Computed values

DFT-r2SCAN predicts that AlLa₂I₃ in P2₁/c (remark: the magnetic order is undecided) has a net magnetization of 0.03 Bohr magnetons per atom.

DFT-r2SCAN gives the (210) facet of SnLa₂Te in P4/mmm a surface energy of 0.73 J m⁻².

r2SCAN+rVV10 predicts that Ba2ErCl7 in P21/c has a bulk modulus B of 37 GPa.

DFT-r2SCAN gives CaBiTe4 in P-3m1 a volume per atom of 34.9 Å3/atom.

DFT-r2SCAN gives HfMg₄N₄ in P2/m a net magnetization of 0.00 Bohr magnetons per atom.

r2SCAN+rVV10 predicts that 2H-AlAuO₂ in P6₃/mmc has a volume per atom of 11.0 Å3/atom.

r2SCAN+rVV10 predicts that HfBeTe in Cmcm has a ΔEf of -0.66 eV atom⁻¹.

the Bethe-Salpeter equation for an X-ray absorption spectrum (on r2SCAN's bands) predicts that TaOCl₃ in P4₂/mnm (element: O) has a Bethe–Salpeter O 1s photoabsorption cross section at the lowest-energy peak of 3.22 Mb.

DFT-r2SCAN gives Ni₂Y₃B₂N₃ in I4/mmm a theoretical density of 6.18 g/cm³, an energy relative to competing phases of -4 meV per atom, an atomization energy per atom of 6.21 eV atom⁻¹ and a Fermi-level density of states of 0.26 per eV per atom.

DFT-HSE06 gives Sn₂CuLiTe₃ in R3m a volume per atom of 27.4 Å3/atom.

DFT-HSE06 predicts that WBO₄ in Amm2 has a calculated band-gap energy of 1.86 eV.

DFT-r2SCAN gives the (213̄1) facet of MoV₂N₃ in P6̄2m a surface energy of 2.95 J m⁻².

DFT-r2SCAN predicts that Al₅ScN₅ in P3m1 has a principal plasma energy ratio ħω_p,mid/ħω_p,max of 1, a flat-surface absorptance averaged over the solar spectrum of 65 %, a light transmittance τv of a layer of thickness 200 nm under daylight illumination of 1 %, a plasmonic quality factor −ε1/ε2 at 555 nm of 0.00, a R(555 nm) of 24 % and a polarization contrast in reflectance at 555 nm of 10 points.

DFT-r2SCAN gives titania (TiO₂) in C2/m a bulk modulus B of 139 GPa. When TiO2 (rutile, P42/mnm) is measured, the bulk modulus is 217.1 GPa.

DFT-r2SCAN predicts that BeTaB in P6₃/mmc has a ρ(300 K) for 8 nm × 8 nm wire from r2SCAN of 50.5 micro-ohm cm.

DFT-r2SCAN gives HgBa₂Ge in Fm3̄m (remark: with spin-orbit coupling) an energy relative to competing phases of 32 meV per atom.

DFT-r2SCAN gives Hf3Ge in P42/n a volume per atom of 20.2 Å3/atom.

r2SCAN, Reuss's bound at 300 K predicts that Er₂SiO₄Se in Pbcm has a bulk modulus in the Reuss approximation at T = 300 K from the r2SCAN meta-GGA of 117.6 GPa.

r2SCAN+rVV10 predicts that the (101) facet of PbS₅ in P2₁/m has a surface energy of 0.21 J m⁻².

a learned potential, on a structure that the potential relaxed and DFT didn't gives Al₄Ga₂Se₉ in Pmmm a volume after relaxation with a machine-learning interatomic potential instead of DFT of 39.36 Å3/atom, a MLIP formation energy (MLIP-relaxed structure, no DFT relaxation) of -0.804 eV atom⁻¹ and a machine-learned force field energy above the hull of competing phases (MLFF-optimised geometry, not optimised by DFT) of 154 meV per atom.

linear response in PBEsol gives Pd₁₂P₂H₅ in P4mm an electron-phonon interaction constant λ of 0.47.

DFT-r2SCAN predicts that InMgLa₆ in Fm3̄m has a net magnetization of 0.00 Bohr magnetons per atom.

DFT-r2SCAN gives potassium lutetium double molybdate (KLuMo₂O₈) in Pbcn a high-frequency relative permittivity of 3.35, a frequency of the lowest Γ-point optical mode of 18 cm⁻¹ and a top of the phonon spectrum at Γ with the LO–TO correction applied of 972 cm⁻¹.

the Bethe-Salpeter equation for an X-ray absorption spectrum (on r2SCAN's bands) gives ScRuNOF6 in Cm (remark: at one of O's 2 sites) a Bethe–Salpeter O 1s photoabsorption cross section at the lowest-energy peak of 6.76 Mb.